DFT results

## W(110) (clean surface), reaction [C3H2N2]H* + MoCl5 → [C3H2N2]MoCl4* + HCl at a full inhibitor layer of imidazole (bound by imidazole → C3H3N2* + ½ H2; 6.1 per nm²), lateral cell area 1.48 nm², under 10 Pa of gas
transition-state theory on optB88-vdW//r2SCAN+rVV10 results
remark: not checked against measurements; each molecule is taken to wait as the bound ion; from a constrained structure, not a true saddle; the adsorbed precursor is ionized, so this holds only at about one per cell; with estimated vibrations
log10 of the net rate per site in s⁻¹, ignoring competing reactions (250 °C): -12.0
log10 of the net rate per site in s⁻¹, ignoring competing reactions (400 °C): -6.8
log10 of the net rate per site in s⁻¹, ignoring competing reactions (550 °C): -3.5

## Cu(111) (clean surface), reaction [C6H12BO2]* + HfCl4 → Cl* + [C6H12BO2]HfCl3* at a full inhibitor layer of pinacolborane (bound by HBpin → BC6H12O2* + ½ H2; 2.7 per nm²), lateral cell area 1.48 nm², under 10 Pa of gas
transition-state theory on optB88-vdW//r2SCAN+rVV10 results
remark: not checked against measurements; from a constrained structure, not a true saddle; the product can fall back, so it assumes a further step that takes 1 s; the top may be a constrained point on the way into the layer; with estimated vibrations
log10 of the net rate per site in s⁻¹, ignoring competing reactions (150 °C): -20.2
log10 of the net rate per site in s⁻¹, ignoring competing reactions (250 °C): -18.8
log10 of the net rate per site in s⁻¹, ignoring competing reactions (350 °C): -17.9